{"formula": "Tl4Pt", "sg": "Im-3m", "xc": "DFT-r2SCAN", "theoretical density [g/cm^3]": 11.53, "mean nearest-neighbour distance [angstrom]": 2.872, "length of lattice vector a [angstrom]": 6.632, "⟨d⟩ from the Tl site to its 2 NNs [angstrom]": 2.872}
{"formula": "Mg3SSe2", "sg": "P3m1", "xc": "DFT-PBE", "elastic tensor component C13 [GPa]": 31.33, "elastic tensor component C33 [GPa]": 83.31, "elastic tensor component C44 [GPa]": 14.81, "VRH Poisson's ratio": 0.340, "isotropic aggregate V_P [km/s]": 5.012, "polycrystalline transverse sound velocity [km/s]": 2.468}